Pnma P2O5(100) on I-42m Cu2CdSiTe4(110) by r2SCAN+rVV10 -> work of separation W_sep 0.23 J m⁻², shortest nearest-neighbor distance across the interface 2.13 Å, interface dipole Δ -0.45 eV
BaNiO3(11-20)/PbTe(110) junction by r2SCAN+rVV10 -> work of separation W_sep 0.75 J m⁻², shortest nearest-neighbor distance across the interface 2.38 Å, interface dipole Δ -0.39 eV